Computed values

HSE06 hybrid DFT predicts that the Si_{Ga}-Be_{Ga} complex in monoclinic gallium(III) oxide (charge +1, spin 1/2, on the Ga site with 4 O at a mean 1.84 Å and the Ga site with 4 O at a mean 1.84 Å, about Cs symmetry, nucleus: Ga with 6 O at 1.92 to 2.08 Å, 4.2 Å from the atom with the most spin, mean of 2 alike) (remark: the isotropic part lacks core polarization) has a principal value of A(⁶⁹Ga) closest to zero of -2.71 MHz, a ⁶⁹Ga principal hyperfine coupling constant (second largest in magnitude) of -3.30 MHz and a largest-magnitude principal value of the ⁶⁹Ga hyperfine tensor of -3.46 MHz.